Q: What does r²SCAN give for TiZr<sub>2</sub>In<sub>2</sub>S<sub>6</sub> in C2/m?
A: The mean Bader basin volume V<sub>Bader</sub> of In is 27.2 Å3, the mean Bader basin volume V<sub>Bader</sub> of Zr is 12.7 Å3, the mean Bader basin volume V<sub>Bader</sub> of Ti is 10.1 Å3 and the mean Bader basin volume V<sub>Bader</sub> of S is 27.1 Å3.

Q: What does r²SCAN give for CuMgLa<sub>6</sub> in I4/mmm?
A: The mean Bader basin volume V<sub>Bader</sub> of La is 34.9 Å3, the mean Bader basin volume V<sub>Bader</sub> of Mg is 25.7 Å3 and the mean Bader basin volume V<sub>Bader</sub> of Cu is 30.5 Å3.

Task: estimate the r²SCAN result for Ni<sub>8</sub>MgSc<sub>3</sub> in R3m.
Answer: mean Bader basin volume V<sub>Bader</sub> of Sc 10.7 Å3, mean Bader basin volume V<sub>Bader</sub> of Mg 5.7 Å3 and mean Bader basin volume V<sub>Bader</sub> of Ni 15.1 Å3

Q: What does r²SCAN give for AgSc<sub>3</sub>C in Imma?
A: The mean Bader basin volume V<sub>Bader</sub> of Sc is 12.0 Å3, the mean Bader basin volume V<sub>Bader</sub> of Ag is 36.7 Å3 and the mean Bader basin volume V<sub>Bader</sub> of C is 18.6 Å3.

Q: What does r²SCAN give for ZrPuK<sub>2</sub>S<sub>4</sub> in P2/m?
A: The mean Bader basin volume V<sub>Bader</sub> of K is 20.8 Å3, the mean Bader basin volume V<sub>Bader</sub> of Pu is 20.9 Å3, the mean Bader basin volume V<sub>Bader</sub> of Zr is 14.0 Å3 and the mean Bader basin volume V<sub>Bader</sub> of S is 30.9 Å3.

Q: What does r²SCAN+rVV10 give for In<sub>2</sub>CdTe<sub>2</sub>Se<sub>2</sub> in P1?
A: The mean Bader basin volume V<sub>Bader</sub> of Cd is 23.2 Å3, the mean Bader basin volume V<sub>Bader</sub> of In is 22.8 Å3, the mean Bader basin volume V<sub>Bader</sub> of Te is 42.1 Å3 and the mean Bader basin volume V<sub>Bader</sub> of Se is 35.3 Å3.

Q: What does r²SCAN give for In<sub>3</sub>Pd<sub>2</sub>La<sub>2</sub> in C2/m?
A: The mean Bader basin volume V<sub>Bader</sub> of La is 24.0 Å3, the mean Bader basin volume V<sub>Bader</sub> of Pd is 23.7 Å3 and the mean Bader basin volume V<sub>Bader</sub> of In is 24.5 Å3.

Task: estimate the r²SCAN result for Al<sub>3</sub>IrCa<sub>2</sub> in R-3m.
Answer: mean Bader basin volume V<sub>Bader</sub> of Ca 13.4 Å3, mean Bader basin volume V<sub>Bader</sub> of Ir 35.3 Å3 and mean Bader basin volume V<sub>Bader</sub> of Al 18.0 Å3

Q: What does r²SCAN give for La2AlCrS6 in P21/c?
A: The mean Bader basin volume V<sub>Bader</sub> of La is 20.1 Å3, the mean Bader basin volume V<sub>Bader</sub> of Al is 4.8 Å3, the mean Bader basin volume V<sub>Bader</sub> of Cr is 9.9 Å3 and the mean Bader basin volume V<sub>Bader</sub> of S is 25.2 Å3.

Task: estimate the r²SCAN result for Zr2TiAuO in P4/mmm.
Answer: mean Bader basin volume V<sub>Bader</sub> of Zr 14.8 Å3, mean Bader basin volume V<sub>Bader</sub> of Ti 12.5 Å3, mean Bader basin volume V<sub>Bader</sub> of Au 29.5 Å3 and mean Bader basin volume V<sub>Bader</sub> of O 9.9 Å3

Task: estimate the r²SCAN+rVV10 result for UBa<sub>2</sub>Na<sub>3</sub>S<sub>6</sub> in C2/m.
Answer: mean Bader basin volume V<sub>Bader</sub> of Na 10.1 Å3, mean Bader basin volume V<sub>Bader</sub> of Ba 26.9 Å3, mean Bader basin volume V<sub>Bader</sub> of U 18.5 Å3 and mean Bader basin volume V<sub>Bader</sub> of S 35.7 Å3

Task: estimate the r²SCAN result for Ag3TaS4 in Pmn21.
Answer: mean Bader basin volume V<sub>Bader</sub> of Ag 21.9 Å3, mean Bader basin volume V<sub>Bader</sub> of Ta 14.9 Å3 and mean Bader basin volume V<sub>Bader</sub> of S 26.8 Å3

Q: What does r²SCAN+rVV10 give for La<sub>4</sub>P<sub>3</sub>Cl in Cmmm?
A: The mean Bader basin volume V<sub>Bader</sub> of La is 23.1 Å3, the mean Bader basin volume V<sub>Bader</sub> of P is 32.3 Å3 and the mean Bader basin volume V<sub>Bader</sub> of Cl is 27.2 Å3.

Q: What does r²SCAN give for Sc3Pd4Sn4 in Immm?
A: The mean Bader basin volume V<sub>Bader</sub> of Sc is 12.7 Å3, the mean Bader basin volume V<sub>Bader</sub> of Pd is 21.1 Å3 and the mean Bader basin volume V<sub>Bader</sub> of Sn is 24.7 Å3.

Task: estimate the r²SCAN+rVV10 result for ScTlSeS in R3m.
Answer: mean Bader basin volume V<sub>Bader</sub> of Tl 28.5 Å3, mean Bader basin volume V<sub>Bader</sub> of Sc 10.4 Å3, mean Bader basin volume V<sub>Bader</sub> of Se 30.0 Å3 and mean Bader basin volume V<sub>Bader</sub> of S 28.4 Å3

Q: What does r²SCAN+rVV10 give for AuCs<sub>2</sub>Br<sub>4</sub> in P4/mmm?
A: The mean Bader basin volume V<sub>Bader</sub> of Cs is 38.0 Å3, the mean Bader basin volume V<sub>Bader</sub> of Au is 29.4 Å3 and the mean Bader basin volume V<sub>Bader</sub> of Br is 39.5 Å3.

Q: What does r²SCAN give for Ca2Cu4AuAs3 in P-4m2?
A: The mean Bader basin volume V<sub>Bader</sub> of Ca is 13.7 Å3, the mean Bader basin volume V<sub>Bader</sub> of Cu is 14.4 Å3, the mean Bader basin volume V<sub>Bader</sub> of Au is 22.8 Å3 and the mean Bader basin volume V<sub>Bader</sub> of As is 23.0 Å3.

Q: What does r²SCAN give for Pt<sub>2</sub>FeTa in P4/mmm?
A: The mean Bader basin volume V<sub>Bader</sub> of Ta is 12.5 Å3, the mean Bader basin volume V<sub>Bader</sub> of Fe is 10.9 Å3 and the mean Bader basin volume V<sub>Bader</sub> of Pt is 17.9 Å3.

Q: What does r²SCAN give for double perovskite SmBa<sub>2</sub>SbO<sub>6</sub>?
A: The mean Bader basin volume V<sub>Bader</sub> of Ba is 23.5 Å3, the mean Bader basin volume V<sub>Bader</sub> of Sm is 14.4 Å3, the mean Bader basin volume V<sub>Bader</sub> of Sb is 8.7 Å3 and the mean Bader basin volume V<sub>Bader</sub> of O is 14.2 Å3.

Q: What does r²SCAN give for Ti<sub>4</sub>Zr<sub>3</sub> in P6<sub>3</sub>/m?
A: The mean Bader basin volume V<sub>Bader</sub> of Zr is 24.1 Å3 and the mean Bader basin volume V<sub>Bader</sub> of Ti is 16.7 Å3.

Q: What does r²SCAN give for Cu<sub>4</sub>Sr<sub>2</sub>GeSb<sub>3</sub> in P-4m2?
A: The mean Bader basin volume V<sub>Bader</sub> of Sr is 19.0 Å3, the mean Bader basin volume V<sub>Bader</sub> of Cu is 16.4 Å3, the mean Bader basin volume V<sub>Bader</sub> of Ge is 22.6 Å3 and the mean Bader basin volume V<sub>Bader</sub> of Sb is 29.1 Å3.

Task: estimate the r²SCAN+U+rVV10 result for CrMgCs<sub>2</sub>Br<sub>6</sub> in C2/m.
Answer: mean Bader basin volume V<sub>Bader</sub> of Cs 37.6 Å3, mean Bader basin volume V<sub>Bader</sub> of Mg 5.9 Å3, mean Bader basin volume V<sub>Bader</sub> of Cr 12.3 Å3 and mean Bader basin volume V<sub>Bader</sub> of Br 36.7 Å3

Q: What does r²SCAN+rVV10 give for VCs<sub>6</sub>P<sub>4</sub> in P6<sub>3</sub>mc?
A: The mean Bader basin volume V<sub>Bader</sub> of Cs is 39.6 Å3, the mean Bader basin volume V<sub>Bader</sub> of V is 11.3 Å3 and the mean Bader basin volume V<sub>Bader</sub> of P is 39.7 Å3.

Task: estimate the r²SCAN+rVV10 result for C<sub>9</sub>H<sub>6</sub>O<sub>8</sub>Pb<sub>2</sub> in P-1.
Answer: mean Bader basin volume V<sub>Bader</sub> of Pb 23.4 Å3, mean Bader basin volume V<sub>Bader</sub> of H 3.7 Å3, mean Bader basin volume V<sub>Bader</sub> of C 8.1 Å3 and mean Bader basin volume V<sub>Bader</sub> of O 15.4 Å3

Task: estimate the r²SCAN result for ScGa7N8 in Cm.
Answer: mean Bader basin volume V<sub>Bader</sub> of Sc 9.4 Å3, mean Bader basin volume V<sub>Bader</sub> of Ga 9.4 Å3 and mean Bader basin volume V<sub>Bader</sub> of N 14.0 Å3

Q: What does r²SCAN give for Ca6Al7O16F in I-42d?
A: The mean Bader basin volume V<sub>Bader</sub> of Ca is 12.8 Å3, the mean Bader basin volume V<sub>Bader</sub> of Al is 3.5 Å3, the mean Bader basin volume V<sub>Bader</sub> of O is 18.3 Å3 and the mean Bader basin volume V<sub>Bader</sub> of F is 18.2 Å3.

Task: estimate the r²SCAN result for Fe<sub>7</sub>La<sub>3</sub>B<sub>2</sub> in R-3m.
Answer: mean Bader basin volume V<sub>Bader</sub> of La 20.5 Å3, mean Bader basin volume V<sub>Bader</sub> of Fe 14.6 Å3 and mean Bader basin volume V<sub>Bader</sub> of B 10.7 Å3

Q: What does r²SCAN+rVV10 give for C<sub>12</sub>H<sub>18</sub>N<sub>4</sub>O<sub>6</sub> in P2<sub>1</sub>/c?
A: The mean Bader basin volume V<sub>Bader</sub> of C is 8.1 Å3, the mean Bader basin volume V<sub>Bader</sub> of H is 5.9 Å3, the mean Bader basin volume V<sub>Bader</sub> of O is 15.4 Å3 and the mean Bader basin volume V<sub>Bader</sub> of N is 14.2 Å3.

Q: What does r²SCAN+rVV10 give for C2H4N4S in P21/c?
A: The mean Bader basin volume V<sub>Bader</sub> of C is 5.5 Å3, the mean Bader basin volume V<sub>Bader</sub> of H is 3.1 Å3, the mean Bader basin volume V<sub>Bader</sub> of N is 16.0 Å3 and the mean Bader basin volume V<sub>Bader</sub> of S is 20.6 Å3.

Q: What does r²SCAN+rVV10 give for SmBr3 in Cmcm?
A: The mean Bader basin volume V<sub>Bader</sub> of Sm is 17.7 Å3 and the mean Bader basin volume V<sub>Bader</sub> of Br is 33.0 Å3.

Q: What does r²SCAN give for Pt<sub>5</sub>PdY<sub>2</sub> in Pbam?
A: The mean Bader basin volume V<sub>Bader</sub> of Y is 12.3 Å3, the mean Bader basin volume V<sub>Bader</sub> of Pd is 16.9 Å3 and the mean Bader basin volume V<sub>Bader</sub> of Pt is 19.2 Å3.

Q: What does r²SCAN give for Pd<sub>8</sub>FeMn<sub>2</sub> in C2/m?
A: The mean Bader basin volume V<sub>Bader</sub> of Mn is 11.0 Å3, the mean Bader basin volume V<sub>Bader</sub> of Fe is 11.0 Å3 and the mean Bader basin volume V<sub>Bader</sub> of Pd is 16.1 Å3.